Calculated properties

| Formula | Symmetry | Case | Theory | Remark | Total spin moment m_s of the cell [Bohr magnetons] | Maximum local spin moment [Bohr magnetons] |
|---|---|---|---|---|---|---|
| tetragonal SrWO4 | - | nitrogen at the oxygen position (NO), 6.25% N-doped | GGA-PBEsol | - | 1 | 0.467 |
| monoclinic tungsten molybdenum oxide WMoO6 | Pm, No. 6 | tantalum at the tungsten position (TaW), site fraction 1/4 | DFT-LDA | - | 0.999 | 0.445 |
| monoclinic AlBN2 | Cm, No. 8 | neutral missing boron atom (VB) (site 2 of 3), supercell of 36 atoms | PBE+D3(BJ) | doubtful: the moment doesn't fit the electron count, so bands are partly filled on this k-mesh | 1.272 | 0.412 |
| rhombohedral cadmium zinc oxide CdZn2O3 | R3, No. 146 | nitrogen at the oxygen position (NO) (site 2 of 4), 4.17% N-doped | HSE03 | doubtful: the k-mesh, or the interpolation on it, may be too coarse | 1 | 0.393 |
| α-LiGaO2 | - | neutral missing lithium atom (VLi), supercell of 28 atoms | DFT-LDA | - | 0.999 | 0.095 |
| ZnGaAlO4 | Imma | Ag substituting for Zn, 1 in 4 | BLYP+D3(BJ) | doubtful | 0.000 | 0.000 |
| cubic cesium potassium chloride CsK3Cl4 | Pm-3m, No. 221 | neutral missing potassium atom (VK), supercell of 32 atoms | PBE+D3 | - | 0.973 | 0.075 |
| zinc-blende MgSe | F-43m | I substituting for Se, 12.5% I | GGA-PBEsol | doubtful: the moment doesn't fit the electron count, so bands are partly filled on this k-mesh | 0.500 | 0.012 |
| N-phase NaNbO3 | - | phosphorus at the oxygen position (PO), site fraction 1/18 | HSE06+D3(BJ) | doubtful | 0.111 | 0.050 |
| TiNbRu2 | Fm-3m | Mo substituting for Ti, 12.5% Mo | GGA-PBEsol | - | 0.005 | 0.001 |
| spinel ZnGa2O4 | - | copper at the zinc position (CuZn), site fraction 1/4 | GGA-PBE | - | 1 | 0.613 |
| hexagonal Mo2SSe3 | P-6m2, No. 187 | bismuth at the molybdenum position (BiMo) (site 1 of 3), site fraction 1/12 | r2SCAN+rVV10 | doubtful | 0.468 | 0.201 |
| tetragonal strontium chromium oxide SrCrO2 | P4/mmm, No. 123 | antimony at the chromium position (SbCr), site fraction 1/8 | PBE+U | - | 3 | 3.438 |
| monoclinic Ge3Sn3N8 | C2, No. 5 | neutral missing nitrogen atom (VN) (site 2 of 4), supercell of 28 atoms | r²SCAN | - | 1 | 0.106 |
| hexagonal molybdenum chromium sulfide MoCrS4 | P-6m2, No. 187 | neutral missing sulfur atom (VS) (next to 3 Cr), supercell of 24 atoms | rVV10 | doubtful: the moment doesn't fit the electron count, so bands are partly filled on this k-mesh | 3.885 | 1.418 |
| Ge5SiN8 | I-4 | neutral Ge vacancy (site 1 of 2), 28-atom cell | r²SCAN | - | 4 | 0.560 |
| thallium oxide Tl2O | - | nitrogen at the oxygen position (NO) in a sheet, 11.1% N-doped | r²SCAN | - | 1 | 0.641 |
| trigonal hafnium titanium sulfide Hf2TiS6 | P-3m1, No. 164 | indium at the hafnium position (InHf), 12.5% In-doped | r²SCAN | doubtful | 0.002 | 0.000 |
| calcite-type ScBO3 | R-3c, No. 167 | nitrogen at the oxygen position (NO), 8.33% N-doped | AM05 | - | 1 | 0.525 |
| rhombohedral lanthanum chromium aluminum oxide La2CrAlO6 | R-3, No. 148 | neutral missing chromium atom (VCr), supercell of 40 atoms | GGA-PBE | - | 6 | 1.667 |
| cubic perovskite BaZrO3 | - | neutral missing barium atom (VBa), supercell of 40 atoms | GGA-PBEsol | doubtful: the moment doesn't fit the electron count, so bands are partly filled on this k-mesh | 0.654 | 0.030 |
| orthorhombic potassium lanthanum ruthenium oxide KLaRu2O6 | Amm2, No. 38 | tantalum at the ruthenium position (TaRu), site fraction 1/6 | GGA-PBEsol | doubtful: the moment doesn't fit the electron count, so bands are partly filled on this k-mesh | 1.667 | 0.890 |
| NaFeO2 | C2/m | Ag substituting for Na, 1 in 8 | GGA-PBEsol | - | 0.003 | 3.907 |
| tetragonal BSbO4 | I-4, No. 82 | neutral missing boron atom (VB), supercell of 24 atoms | r2SCAN+D4 | - | 3 | 0.557 |
| SnGe5N8 | F-43m | neutral Ge vacancy (6-fold site), 28-atom cell | GGA-PBEsol | doubtful: the moment doesn't fit the electron count, so bands are partly filled on this k-mesh | 1.895 | 0.326 |
| cubic aluminum indium nitride Al3InN4 | P-43m, No. 215 | tin at the indium position (SnIn), site fraction 1/4 | mBJ | doubtful | 0.312 | 0.024 |
| trigonal cadmium telluride CdTe | P3m1, No. 156 | indium at the cadmium position (InCd), site fraction 1/18 | GGA-PBEsol | doubtful | 0.241 | 0.048 |
| InYSc2N4 | Pmm2 | neutral Y vacancy, 32-atom cell | GGA-PBE | doubtful: the moment doesn't fit the electron count, so bands are partly filled on this k-mesh | 2.014 | 0.260 |
| tetragonal ZnF2 | - | silver at the zinc position (AgZn), +1.6% equibiaxial strain parallel to (001), Ag doping level 25% | GGA-PBE | - | 1 | 0.529 |
| LiF | I4/mmm | neutral Li vacancy, under +0.5% of biaxial strain in the (001) plane, 32-atom cell | WC | - | 0.999 | 0.066 |
| beta-Si3N4 | - | indium at the silicon position (InSi), 8.33% In-doped | MS2 | - | 0.960 | 0.227 |
| HfZrTi2O8 | P2 | neutral Ti vacancy (site 2 of 2), 24-atom cell | PBEsol+U | - | 4 | 0.558 |